Simulation summary

AuCu2Sn3 (P-3m1), neutral Au interstitial, 36-atom cell by r2SCAN => largest shift of a host atom 0.380 Å
rhombohedral ordered Ge$_{0.5}$Si$_{3.5}$C (#160), neutral native carbon interstitial (C$_{i}$), supercell of 30 atoms by r2SCAN => largest shift of a host atom 1.332 Å
tetragonal Mo$_{5}$Ta$_{3}$ (#107), neutral molybdenum-on-tantalum antisite defect (Mo$_{Ta}$) (next to 10 Mo and 4 Ta), supercell of 32 atoms by r2SCAN => largest shift of a host atom 0.025 Å
rhombohedral Ga$_{3}$N$_{2}$P (#146), neutral oxygen in an interstitial position (O$_{i}$), supercell of 24 atoms by r2SCAN => largest shift of a host atom 0.463 Å
NiAl (I41/amd), neutral O interstitial, 36-atom cell by r2SCAN => largest shift of a host atom 0.413 Å
rhombohedral ZrScP$_{2}$ (#166), neutral nitrogen in an interstitial position (N$_{i}$), supercell of 52 atoms by r2SCAN => largest shift of a host atom 0.352 Å
PbCd3S4 (Pm), neutral O interstitial, 32-atom cell by r2SCAN => largest shift of a host atom 0.378 Å
monoclinic NiPt$_{4}$Ti$_{5}$Ge$_{5}$ (#8), neutral oxygen in an interstitial position (O$_{i}$), supercell of 45 atoms by r2SCAN => largest shift of a host atom 0.557 Å
tetragonal Zn$_{4}$SrGe$_{3}$ (#123), neutral native zinc interstitial (Zn$_{i}$), supercell of 32 atoms by r2SCAN => largest shift of a host atom 0.123 Å
ScPtGe (Pnma), neutral Sc interstitial, 24-atom cell by r2SCAN (remark: doubtful: the cell, or its vacuum, may be too small for this result) => largest shift of a host atom 0.858 Å
monoclinic Au$_{4}$GeBi$_{2}$ (#11), neutral native germanium interstitial (Ge$_{i}$), supercell of 28 atoms by PBEsol => largest shift of a host atom 0.659 Å
monoclinic Zn$_{5}$Y$_{2}$Si (#11), neutral oxygen in an interstitial position (O$_{i}$), supercell of 32 atoms by r2SCAN => largest shift of a host atom 0.358 Å
tetragonal YB$_{2}$C$_{2}$ (#127), neutral native boron interstitial (B$_{i}$), supercell of 40 atoms by r2SCAN => largest shift of a host atom 0.170 Å
trigonal ordered In$_{0.5}$Ga$_{0.5}$S$_{0.375}$Se$_{0.625}$ (#156), neutral native gallium interstitial (Ga$_{i}$), supercell of 48 atoms by rVV10 => largest shift of a host atom 0.422 Å
monoclinic chromium(V) fluoride (#15), neutral copper in an interstitial position (Cu$_{i}$), supercell of 36 atoms by r2SCAN+rVV10 => largest shift of a host atom 0.240 Å
cubic HfCoF$_{6}$ (#225), neutral native cobalt interstitial (Co$_{i}$), supercell of 32 atoms by r2SCAN => largest shift of a host atom 0.179 Å